Au4Al3 in I4/mmm was studied in EAM (force field) (remark: doubtful: it relaxed to a cell whose proportions differ from the given one's by over 8%; without LO-TO splitting), where its maximum zone-center phonon frequency (no LO-TO splitting) equals 217 cm-1. Within DFT-PBEsol, Zr4TiNb3Ge4 in I-42m (remark: without LO-TO splitting) is found to have a maximum zone-center phonon frequency (no LO-TO splitting) of 316 cm-1.